We ran HSE06 on Zr2RuIn (P4/mmm, #123) (at p = 16 GPa) and found that its lowest optical phonon at the zone centre (negative if imaginary) is 93.30 cm⁻¹.
When HfPtSSe3 (P3m1, #156) is calculated with r2SCAN+D3(BJ), the lowest optical phonon at the zone centre (negative if imaginary) is 22.75 cm⁻¹.
We ran r²SCAN on paramontroseite VO2 (Pnma) (-1% biaxial strain in the (001) plane) and found that its lowest optical phonon at the zone centre (negative if imaginary) is 74.08 cm⁻¹.
When Ga4CO4 (I-4, #82) (+1.5% strain along the [110] axis, no transverse cell relaxation) is calculated with r²SCAN, the lowest optical phonon at the zone centre (negative if imaginary) is 157.4 cm⁻¹, the mean electronic relative permittivity is 4.104 and the long-wavelength refractive index (mean over directions) is 2.026.
We ran HSE06 on Pd2AgZn (Fm-3m, #225) and found that its lowest optical phonon at the zone centre (negative if imaginary) is 136.8 cm⁻¹.
When silver aluminum telluride (AgAlTe2) (Pmn21, #31) (-1.6% isotropic strain within the (100) plane) is calculated with PBEsol, the lowest optical phonon at the zone centre (negative if imaginary) is 20.27 cm⁻¹.
When B5N3PAs (Imm2, #44) (at p = 4 GPa) is calculated with PBEsol, the lowest optical phonon at the zone centre (negative if imaginary) is 151.6 cm⁻¹, the mean lattice thermal conductivity at 300 K is 103.3 W/(m K) and the mean lattice thermal conductivity at 300 K with a single isotope of each element is 109.1 W/(m K).
When TaNiSb (P63/mmc, #194) is calculated with PBEsol, the lowest optical phonon at the zone centre (negative if imaginary) is 40.53 cm⁻¹.
We ran r²SCAN on Pb3Sn3Se2Te4 (C2/m) (+3% biaxial strain in the (010) plane, other dimensions held) and found that its lowest optical phonon at the zone centre (negative if imaginary) is -51.61 cm⁻¹.
When InSn (P4/mmm, #123) (-1% [100] uniaxial strain) is calculated with r²SCAN (remark: doubtful: the k-mesh, or the interpolation on it, may be too coarse), the lowest optical phonon at the zone centre (negative if imaginary) is -28.56 cm⁻¹.
We ran HSE06 on NaIrSe2 (R-3m, #166) and found that its lowest optical phonon at the zone centre (negative if imaginary) is 102.5 cm⁻¹.
We ran r²SCAN on Mo3N (P6322, #182) and found that its lowest optical phonon at the zone centre (negative if imaginary) is 120.1 cm⁻¹.
We ran r²SCAN on CdSn3Se4 (P4/mmm) and found that its lowest optical phonon at the zone centre (negative if imaginary) is -34.83 cm⁻¹.
When Zr3MnO (Pm-3m, #221) (-2% [110] uniaxial strain) is calculated with r²SCAN, the lowest optical phonon at the zone centre (negative if imaginary) is 141.1 cm⁻¹.
When 10H-ZnS (P63mc) (-1.6% biaxial strain in the (0001) plane) is calculated with PBEsol, the lowest optical phonon at the zone centre (negative if imaginary) is 26.94 cm⁻¹, the mean electronic relative permittivity is 6.091, the long-wavelength refractive index (mean over directions) is 2.468 and the birefringence (extraordinary less ordinary index) is 0.036. In the lab, unstrained ZnS (wurtzite, P63mc) shows a size of the birefringence of 0.02. In the lab, unstrained ZnS (zincblende, F-43m) shows an electronic permittivity of 5.14. In the lab, unstrained ZnS (β, F-43m) shows a refractive index of 2.4.
When Ba5TeSe4 (Immm, #71) is calculated with MACE-MPA-0 (machine-learned potential), the lowest optical phonon at the zone centre (negative if imaginary) is 46.80 cm⁻¹.